DFT results

| compound | system | theory | remark | result |
|---|---|---|---|---|
| amorphous indium gallium zinc oxide with an atomic ratio of In:Ga:Zn = 2:1:3 | O atom (bonded to 2 In and 1 Ga; to 1 In, 1 Ga and 1 Zn without the defect; 1.61 Å from the defect) at interstitial H (charge -1; as a hydroxyl; nearest metals Zn at 2.5 Å, Ga at 2.7 Å, Zn at 2.7 Å, In at 2.9 Å and In at 2.9 Å) | HSE06 on r2SCAN geometries | such values missed their lab check; a learned potential made the glass; it may ionize in a larger cell; metals trap two of the electrons, and in HSE06 such forms are almost never as stable as charge +1; includes a lasting rearrangement of the glass | C_Q(¹⁷O) -3.70 MHz |
| amorphous Ga-Zn mixed oxide with a molar Ga-to-Zn ratio of 5:1 | O atom (bonded to 4 Ga; 3.78 Å from the defect) at an O vacancy with one H 2.4 Å away (charge -1; as H on metal; the missing O was bonded to 3 Ga; the metals nearest to the vacant site are Ga at 1.5 Å, Ga at 1.7 Å, Ga at 2.1 Å, Ga at 3.1 Å and Zn at 3.4 Å) | r2SCAN meta-GGA | such values missed their lab check; a learned potential made the glass; metals trap two of the electrons | C_Q(¹⁷O) -1.52 MHz; quadrupolar asymmetry parameter η_Q 0.50 |